First-principles data

compound  space group  case  theory  remark  result
gaseous Ir(PMe3)  -  name: (trimethylphosphine)iridium  CCSD(T)//ωB97X-D3(BJ)  not checked against measurements  ionisation energy (vertical) 6.98 eV; ionization energy (adiabatic) 6.83 eV
dried amorphous SiO2, with strained, exposed Si and 1.4 free OH per nm²  -  reaction MoOCl4 → MoOCl4* (with its Mo=O added across a bond of the surface's Si, which opens), 1.45 nm² cell, gas at 10 Pa  transition-state theory on optB88-vdW//r²SCAN+rVV10  r2SCAN+rVV10 missed its lab check on sticking probabilities; one patch of a glass that a learned potential made; the slab has a lower form; with estimated vibrations  log10 of the rate constant from the adsorbed state in s⁻¹ at 250 °C 8.6
one Ga atom in Mo(111) (substitutional site, top surface layer)  -  -  RPBE on rescaled rev-vdW-DF2 geometries  the same calculation in rev-vdW-DF2 missed its lab check on pure metals  reaction energy of Ga-for-Mo substitution by GaH3 gas, with 3/2 H2(g) and solid Mo as by-products -2.50 eV; energy of the impurity at this site relative to the same kind of site 5.2 Å deep (negative means more stable here) -1.71 eV
interstitial hydrogen near the interfaces of Si3N4 with the two polar faces of GaN  -  0.9 Å deep in a-Si3N4 from interface 2 with the (000-1) N face of GaN, coordination 1 N (q = +1), 1 Si (q = -1)  HSE06  one site in one model; one charge is only metastable; this method missed its lab check; includes rebonding  mass-weighted atomic displacement on charge capture or emission, ΔQ (+1/0) 4.8 amu^½ Å
gas-phase dissociative ionization e⁻ + SiHMe2Cl → SiHMe2 + Cl⁺ + 2 e⁻  -  -  PBE0-D3(BJ)//ωB97X-D3(BJ)  not checked against measurements  minimum energy thermochemically required for the reaction at 0 K 17.81 eV
SiCl4 adsorbed on H-terminated diamond(111) (one H per surface C)  -  coverage 1.14 × 10¹⁴ cm⁻², molecular state  RPA+rSE@PBEsol//r²SCAN+rVV10  not checked against measurements  energy of adsorption, negative when adsorption is favorable -0.31 eV
Ni3Sn-type CdMg3  -  r2SCAN lattice parameters and atomic positions  HSE06  -  average Fermi velocity 11.2 ×10⁵ m/s
In-Ga-Zn oxide (amorphous, 2:1:2 metal atomic ratio)  -  O atom (neighbours Ga at 1.81 Å (which has 4 O), Ga at 1.88 Å (5 O), Zn at 1.93 Å (5 O)), defect-free, melt-quenched sample 3, broadened by 1 eV, energy scale aligned to the experimental peak of ZnO  LAK with a full core hole on r²SCAN geometries  such values missed their lab check; a learned potential made the glass  oxygen K-edge XAS onset (0.25 Mb cross-section threshold) 532.59 eV; intensity-weighted mean energy of the O K-edge absorption (528–548 eV) 539.23 eV; position of the 1st of 3 absorption peaks at the O K edge 534.5 eV; O K-edge absorption peak energy (2nd of 3 peaks) 540.0 eV; O K-edge XANES peak position (peak 3 of 3) 546.1 eV
alpha-Al2O3  R-3c  vacancy of Al, charge -1, spin 1, about C1 symmetry, nucleus: O with 3 Al at 1.76 to 1.86 Å, 2.82 Å from the atom with the most spin  HSE06  -  isotropic ¹⁷O hyperfine constant A_iso -1.42 MHz; ¹⁷O axial hyperfine parameter b with A∥ = a + 2b -1.97 MHz; quadrupolar coupling constant χ of oxygen-17 2.82 MHz; EFG asymmetry (Vxx − Vyy)/Vzz 0.64; N↑ − N↓ in the atom's Voronoi cell 0.021 electrons; s-orbital spin population in the atom's PAW sphere 0.001 electrons
near-interfacial H_i defect in the a-HfO2/single-layer MoS2 heterostructure  -  0.3 Å into the monolayer MoS2 from interface 1, bonded to 1 O at charge +1, bonded to 1 Hf at charge -1  HSE06+D3(BJ)  one site in one model; a metastable level; its depth differs with its charge; this method missed its lab check  (0/-1) charge transition level above the VBM of monolayer MoS2 1.43 eV; transition level below conduction band of monolayer MoS2 (0/-1) 0.69 eV; (0/-1) charge transition level above the VBM of amorphous HfO2 2.25 eV; E_CBM(a-HfO2) − ε(0/-1) 3.30 eV
InGaZnO4 (amorphous)  -  O atom (bonded to 1 In, 1 Ga and 2 Zn; 2.94 Å from the defect) at an O vacancy (charge 0; the missing O was bonded to 1 In and 3 Zn; nearest metals Zn at 1.6 Å, Zn at 1.8 Å, In at 1.9 Å, Zn at 2.5 Å and Ga at 3.3 Å)  LAK on r²SCAN geometries  such values missed their lab check; a learned potential made the glass  ¹⁷O NMR quadrupolar coupling parameter C_Q 2.98 MHz
product complex of the gas-phase ligand exchange Ru(C2H5)Cp(CO)2 + AlI3 → RuCpI(CO)2 + Al(C2H5)I2  -  S = 0  PBE0-D3(BJ)//ωB97X-D3(BJ)  not checked against measurements  ΔH_298 with respect to the isolated reactants -105.9 kJ mol⁻¹
the reaction CHNH2* → CHNH* + H* on Ru(0001)  -  -  optB88-vdW//rev-vdW-DF2  the same calculation in rev-vdW-DF2 missed its lab check  Ea from the adsorbed reactant 1.08 eV
gas-phase reaction TeF5⁻ → TeF4 + F⁻  -  -  ωB97M-V//ωB97X-D3(BJ)  not checked against measurements  0 K dissociation energy 3.61 eV
CsCl-type AuZn  -  -  RPBE  not checked against measurements; the lattice has imaginary phonons at 295 K in one or more functionals  specific Sharvin conductance, (001) plane 0.892 ×10¹⁵ S/m²; specific Sharvin conductance, (110) plane 0.869 ×10¹⁵ S/m²; specific Sharvin conductance, (111) plane 0.905 ×10¹⁵ S/m²; orientation-averaged ballistic conductance per unit area 0.883 ×10¹⁵ S/m²
gaseous Si(NMe2)3(OEt)⁺  -  doublet, cation of: tris(dimethylamino)(ethoxy)silane  ωB97X-D3(BJ)  -  shortest distance from the central silicon atom to a ligand nitrogen atom 1.675 Å; largest Si–N separation between centre and ligand 1.769 Å; Si–O interatomic distance 1.612 Å; smallest N–Si–N bond angle 96 °; maximum bond angle θ(N-Si-N) 112 °; minimum N-Si-O angle 104 °